DFT results

- CN5Ta2Zr4 in #156, in the unit cell of Ta2Mo4CN5: r2SCAN nearest-neighbor distance averaged over all atoms 2.174 Å, average distance from the Zr site to its 6 nearest neighbors 2.231 Å